DFT results

Within r²SCAN+rVV10, PdPt$_2$Se$_6$ (palladium platinum selenide) (space group P-31m) (remark: metallic, and in good metals electrons carry most of the heat) is found to have a bulk over shear modulus of 1.72, a longitudinal sound speed of 3.40 km/s, a transverse sound speed of 1.95 km/s, a mean sound speed of 2.16 km/s, a Debye temperature of 235 K and a minimum lattice thermal conductivity of 0.54 W/(m K).

Ru$_3$ZnSi$_2$ (ruthenium zinc silicide) (space group P4/mmm) was studied in r2SCAN, where its elastic constant (C11) equals 421 GPa, its elastic constant (C12) equals 178 GPa, its elastic constant (C13) equals 155 GPa, its elastic constant (C33) equals 362 GPa, its elastic constant (C44) equals 102 GPa and its elastic constant (C66) equals 113 GPa.

Y$_6$CoAl$_2$ intermetallic (space group Imm2) was studied in r2SCAN, where its volume equals 26.4 Å³ per atom.

Within r2SCAN, Ag$_2$Zn$_3$Al intermetallic (space group C2/m) is found to have an interband ε2 (0.5 eV) of 134, an interband ε2 (0.75 eV) of 98, an interband ε2 (1 eV) of 58, an interband ε2 (1.25 eV) of 40, an interband ε2 (1.5 eV) of 31 and an interband ε2 (2 eV) of 21.

Sr$_2$Rh$_3$O$_8$ (strontium rhodium oxide) (space group C2/m) was studied in r2SCAN, where its electron density of states mass equals 7.5 m_e, its effective density of conduction states at 300 K equals 5.1e+20 per cm³, its distance to the next conduction band of its spin equals 0.05 eV, its hole mass equals 3.9 m_e, its hole density of states mass equals 5.5 m_e and its effective density of valence states at 300 K equals 3.3e+20 per cm³.

CuFeRhS$_4$ (copper iron rhodium sulfide) (space group P4$_1$22) was studied in r2SCAN, where its nearest neighbours (Cu–S) equals 2.26 Å, its nearest neighbours (Fe–S) equals 2.31 Å and its nearest neighbours (Rh–S) equals 2.36 Å.

Within r2SCAN, tetragonal Ba$_2$YCu$_3$O$_6$ (space group P4/mmm) is found to have a hole mass (in the ab plane) of 2.2 m_e.

Ta4CuB (space group #124) was studied in r2SCAN, where its permittivity at 633 nm (ε1) equals -0.03 and its permittivity at 633 nm (ε2) equals 25.

Within r2SCAN, Ni$_2$Pd$_6$Zn intermetallic (space group Fmmm) is found to have a plasma frequency of 5.50 eV, a rms Fermi velocity of 4.48 ×10⁵ m/s, a resistivity times mean free path of 9.34 ×10⁻¹⁶ Ω m², a lowest plasma frequency of 5.14 eV, a highest plasma frequency of 5.78 eV and a resistivity times mean free path along best axis of 8.13 ×10⁻¹⁶ Ω m².

BaSrAuZn intermetallic (space group Amm2) was studied in r2SCAN, where its quadrupole coupling size (Sr) equals 25.1 MHz, its highest NQR line (Sr) equals 3.96 MHz, its field gradient Vzz (Zn) equals 4.73 ×10²¹ V/m², its field gradient's asymmetry (Zn) equals 0.05, its quadrupole coupling size (Zn) equals 14.0 MHz and its highest NQR line (Zn) equals 4.19 MHz.

Within HSE06, MgMnTeO$_6$ (space group P-31c) is found to have a calculated least direct gap of 4.02 eV and a calculated band gap with spin-orbit coupling of 3.99 eV.

Within r2SCAN, Sr$_2$MnPt$_4$Sb$_3$ (strontium manganese platinum antimonide) (space group P-4m2) is found to have a quadrupole coupling size (Mn) of 25.6 MHz and a highest NQR line (Mn) of 7.69 MHz.

Within r2SCAN, Sc$_2$ZrAl$_5$ intermetallic (space group I4/mmm) is found to have a nearest neighbours (Sc–Al) of 2.87 Å and a nearest neighbours (Zr–Al) of 2.90 Å.

Zr$_3$Ni$_4$Si$_4$ (zirconium nickel silicide) (space group Immm) was studied in r2SCAN (remark: metallic, and in good metals electrons carry most of the heat), where its bulk over shear modulus equals 1.54, its longitudinal sound speed equals 7.13 km/s, its transverse sound speed equals 4.20 km/s, its mean sound speed equals 4.66 km/s, its Debye temperature equals 573 K and its minimum lattice thermal conductivity equals 1.5 W/(m K).

Within r2SCAN, Hf$_2$Al$_3$Ge$_3$ (hafnium aluminum germanide) (space group P-4m2) is found to have a wavelength (dip in reflectance) of 620 nm and a reflectance (dip in reflectance) of 57 %.

Within r2SCAN, Mg2ZnAl2 (space group P4/mbm) is found to have an electrons per atom (filled shells, Zn 3d) of 9.9, a band centre from the Fermi level (filled shells, Zn 3d) of -7.81 eV, an electrons per atom (filled shells, Al 3p) of 3.2 and a band centre from the Fermi level (filled shells, Al 3p) of -3.14 eV.